Simulation summary

## Pb9SnBi2 in P4/mmm, on the lattice of In9SnBi2
PBEsol results
mean distance to the nearest neighbour: 3.226 Å
mean distance from the Pb site to its 12 nearest neighbours: 3.371 Å